| Formula | Symmetry | Case | Functional | Remark | Result |
|---|---|---|---|---|---|
| NbV3O8 | Cmmm, orthorhombic | neutral O_i defect, 24-atom supercell, referenced to the pure elements | r2SCAN meta-GGA | - | formation enthalpy 0.90 eV |
| AlIn5P3As3 | Cm, monoclinic | - | PET-OMat-S (machine-learned potential) | - | compression modulus 56 GPa |
| NbWS4 | P-6m2, hexagonal | P_S defect (next to 3 Nb), 1/16 substitution | PBE+D3(BJ) | - | density of electronic states g(E) within roughly 0.4 eV on either side of the Fermi level 0.389 states/eV per atom |
| La3LuN4 | Pm-3m, cubic | - | DFT-LDA | - | theoretical density 8.102 g/cm³; mean nearest-neighbour distance 2.551 angstrom; a-axis lattice constant 5.101 angstrom; average distance from Lu to its 6 nearest neighbors 2.551 angstrom; average distance from La to its 6 nearest neighbors 2.551 angstrom |
| CaPtGa (010) | Pnma, orthorhombic | film thickness 6.6 Å | r2SCAN+SOC | - | vacuum work function 3.33 eV |
| PtNiSi2 | P4mm, tetragonal | Ag_Pt defect, 1/8 substitution | r2SCAN meta-GGA | - | a-axis lattice constant 3.290 angstrom; unit-cell edge length c 4.864 angstrom; ⟨d⟩ from the doped site to its 6 NNs 2.581 angstrom; volumetric strain based on volume per atom 0.725 % |
| GeS2 | P4_2/nmc, tetragonal | atomically thin sheet, 2 ML | HSE06@PBE | - | ionization potential (IP) 6.33 eV |
| Sc4InN5 | R-3m | - | DFT (PBEsol) | - | compression modulus 207 GPa |
| ordered In0.25Al0.75As | R3m, rhombohedral | Sn_As defect (site 4 of 4), 25% Sn substitution | DFT (PBE) | - | a-axis lattice constant 4.107 angstrom; unit-cell edge length c 42.94 angstrom; ⟨d⟩ from the doped site to its 4 NNs 2.803 angstrom; volumetric strain based on volume per atom 4.725 % |
| TiSi | Cmmm | (010) surface, 16.5 Å film | PW91 | doubtful: it includes the strain energy of another functional's geometry | specific surface energy 1.07 J/m² |
| In4Al2P3Sb3 | P3m1, trigonal | neutral v_Sb defect (next to 3 Al and 1 In), periodic cell with 36 atoms | DFT (PBEsol) | - | mean outward displacement of first-shell atoms from the defect site -0.434 angstrom; maximum host-atom displacement Δr_max 0.474 angstrom |
| TaNbN | P3m1 | (11-20) surface, 6.2 Å film | PW91 | - | density of electronic states g(E) within roughly 0.2 eV on either side of the Fermi level 0.708 states/eV per atom |
| phenacite-type Ge3N4 (0001) | - | film thickness 7.8 Å | DFT (PBE) | - | specific surface energy 1.93 J/m² |
| orthorhombic Co2C | Pnnm | N substituting for C, under +3.6% of biaxial strain in the (001) plane, 25% N | DFT (PBE) | doubtful | density of electronic states g(E) within roughly 0.4 eV on either side of the Fermi level 0.995 states/eV per atom |
| Sn5SiGe6 | P31m, trigonal | neutral v_Ge defect (site 1 of 3), 36-atom supercell, referenced to the pure elements | r2SCAN meta-GGA | doubtful: it includes the strain energy of another functional's geometry | formation enthalpy 2.10 eV |
| InGaB2Sb4 | Cm, monoclinic | - | DFT (PBE) | - | formation enthalpy 0.34 eV per atom |